Computed values

With r2SCAN+D3(BJ), we obtain for WMoS2Se2 (Cm) a mean spacing of neighbouring layers of 6.386 Å.
Calculations on WMo2Se6 (Cm) with PBE+D3(BJ) yield a mean spacing of neighbouring layers of 6.345 Å.
With PBE+D3(BJ), we obtain for GeSSe₇Sn₃ (Pm) a mean spacing of neighbouring layers of 5.971 Å.
With r2SCAN+D3(BJ), we obtain for zirconium triselenide (ZrSe₃) (P2₁/m) a mean spacing of neighbouring layers of 9.396 Å.
Calculations on AlInSe₂Te (Cm) with PBE+D3(BJ) yield a mean spacing of neighbouring layers of 9.632 Å.
Calculations on LuNbSe6 (Pm) with PBE+D3(BJ) yield a mean spacing of neighbouring layers of 9.427 Å.
Calculations on Mo₃ReS₅Te₃ (Cm) with PBE+D3(BJ) yield a mean spacing of neighbouring layers of 6.416 Å.
Calculations on S₄SnZr (P2/m) with PBE+D3(BJ) yield a mean spacing of neighbouring layers of 5.711 Å.